First-principles data

When a single Hf adatom on Ag(111) is calculated with r2SCAN+rVV10 (remark: functionals disagree on its spin), the distance to the nearest Ag atom (at its lowest site) is 2.69 Å, the height above the clean surface's outermost atom (at its lowest site) is 1.98 Å, the Bader charge (at its lowest site) is 0.95 e, the magnitude of its Hirshfeld spin moment (at its lowest site) is 1.31 μB and the energy in the hcp hollow less that in the fcc hollow is -0.005 eV.